We ran r²SCAN+rVV10 on C₁₆H₁₇NO₂S in P2₁, #4 and found that its formation enthalpy is -0.10 eV per atom. When RhBa₂TeO₆ in R3̄m, #166 is calculated with r²SCAN shifted to the HSE06 gap, the long-wavelength refractive index is 2.69, the clamped-ion dielectric permittivity ε(∞) is 7.24, the real refractive index (589 nm) is 3.28, the long-wavelength refractive-index anisotropy is 0.019, the birefringence value (Δn) at λ = 589 nm is 0.409 and the E_onset (direct absorption, α = 1/μm) is 1.77 eV. We ran r2SCAN meta-GGA on Ir4Ga8B in I41/acd and found that its stiffness matrix element C11 is 289 GPa, its stiffness matrix element C12 is 146 GPa, its stiffness matrix element C13 is 123 GPa, its stiffness matrix element C33 is 281 GPa, its stiffness matrix element C44 is 84.6 GPa and its stiffness matrix element C66 is 101 GPa. When GdRb₃As₂S₈ in C2/c, #15 is calculated with r²SCAN+rVV10, the site-averaged Gd spin moment (incl. induced contributions) is 7 μ_B. When W3MoTe4Se4 in P3m1 is calculated with r²SCAN shifted to the HSE06 gap + spin-orbit coupling, the long-wavelength refractive index is 3.77, the clamped-ion dielectric permittivity ε(∞) is 14.2, the real refractive index (589 nm) is 4.26, the long-wavelength refractive-index anisotropy is 0.789, the birefringence value (Δn) at λ = 589 nm is 0.913 and the E_onset (direct absorption, α = 1/μm) is 1.28 eV. We ran r2SCAN meta-GGA on AgHg2PO4 in Pbam and found that its Ag 4d orbital occupancy per atom is 9.9, its DOS-weighted average of E − E_VBM over occupied Ag 4d states is -2.76 eV, its Hg 5d orbital occupancy per atom is 9.9, its DOS-weighted average of E − E_VBM over occupied Hg 5d states is -5.83 eV, its P 3p orbital occupancy per atom is 1.0 and its DOS-weighted average of E − E_VBM over occupied P 3p states is -5.48 eV. When Ir₃Co₃Mo₂ in P6̄m2, #187 is calculated with r2SCAN meta-GGA, the magnetisation μ0M is 0.40 T and the spin polarisation at the Fermi level is 4 %. We ran r2SCAN meta-GGA on SnZn₂AuSr in Imm2, #44 and found that its reflectance at 450 nm is 56 %, its reflectance at 550 nm is 65 %, its reflectance at 633 nm is 67 % and its reflectance at 650 nm is 66 %. When NaGaW2O8 in P2/c is calculated with r2SCAN meta-GGA, the O 2p orbital occupancy per atom is 4.8 and the DOS-weighted average of E − E_VBM over occupied O 2p states is -2.25 eV. We ran r2SCAN meta-GGA on ordered YRh₂Sn₀.₅Ge₁.₅ in P4̄m2, #115 and found that its ωp is 4.17 eV, its square root of the mean-square Fermi velocity is 4.94 ×10⁵ m/s, its product of resistivity and mean free path is 14.8 ×10⁻¹⁶ Ω m², its plasma frequency along the direction where it is lowest is 3.47 eV, its maximum plasma energy ħω_p is 4.48 eV and its resistivity scaling figure of merit ρλ for the best axis is 13.0 ×10⁻¹⁶ Ω m². When CoKB₄O₆F₃ in P2₁/c, #14 is calculated with r²SCAN+U, the formation energy relative to the convex hull is 0.0 meV atom⁻¹ and the calculated density is 3.23 g/cm^3. We ran r2SCAN meta-GGA on Al₃In₄AgBa₂ in P4̄m2, #115 and found that its formation enthalpy is -0.38 eV per atom. When NiGdSi₂ in Cmcm, #63 is calculated with r2SCAN meta-GGA, the average QTAIM charge of Gd is 1.55 e, the average QTAIM charge of Ni is -0.94 e and the average QTAIM charge of Si is -0.30 e. We ran r2SCAN meta-GGA on MnIrS3 in R-3 and found that its Mn 3d contribution to N(EF) in states per eV per Mn atom is 0.31, its Ir 5d contribution to N(EF) in states per eV per Ir atom is 0.34 and its S 3p contribution to N(EF) in states per eV per S atom is 0.26. We ran r²SCAN+U shifted to the HSE06 gap on Ba2YMoO6 in I4/mmm and found that its calculated blueshift of the absorption onset from the bandgap is 1.67 eV, its E_onset (direct absorption, α = 10/μm) is 3.17 eV, its α_direct at λ = 589 nm is 0.070 per μm and its η_max of an ideal 0.5 μm thick solar cell (direct transitions only) is 4.2 %. We ran r2SCAN meta-GGA on Sc2NiSi3 in Fmmm and found that its shear modulus G is 75.9 GPa, its Young's modulus is 187 GPa, its transverse contraction ratio is 0.24, its calculated density is 3.97 g/cm^3, its bulk modulus is 110 GPa and its universal anisotropy index A^U is 0.38.